Simulation summary

According to r²SCAN ΔSCF on r²SCAN+rVV10 geometries, a surface N atom (bonded to 2 H, N and Al; donating an H bond to N; 0.2 Å below the adsorbate-free surface's top heavy atom; one of 2 alike) beside reacted ClF3 (split into ClF2 (with no bond to the surface) and F (on H)) on AlN(0001) with its top Al layer fully capped by NH₂ and NH₃ in a 3:1 ratio (areal coverage of 1.00 per square nanometer) (remark: its lab check passed, but had no case like this; the slab has an unscreened polarization field; other products may be lower) has a final-state contribution to the N 1s core-level shift relative to the substrate peak of 0.88 eV.